Simulation summary

When a germanium dopant on an aluminum site (next to 1 As and 3 P) in Al4PAsSb2 (#160) (1 in 16) is calculated with r²SCAN (remark: doubtful: the moment doesn't fit the electron count, so bands are partly filled on this k-mesh), the net spin magnetisation per cell is 0.559 μ_B and the maximum atom-resolved spin moment is 0.093 μ_B. We ran optB88-vdW on a germanium dopant on an aluminum site in AlLaO3 (#74) (25% Ge) (remark: doubtful) and found that its net spin magnetisation per cell is 0.314 μ_B and its maximum atom-resolved spin moment is 0.059 μ_B. When an iron dopant on a tin site in Sn6SiO8 (#119) (1 in 12) is calculated with rev-vdW-DF2+U, the net spin magnetisation per cell is 4 μ_B and the maximum atom-resolved spin moment is 3.746 μ_B. When Ce substituting for Y in rock-salt YN (Fm-3m) (1 in 16) is calculated with TM (remark: doubtful), the net spin magnetisation per cell is 0.279 μ_B and the maximum atom-resolved spin moment is 0.073 μ_B.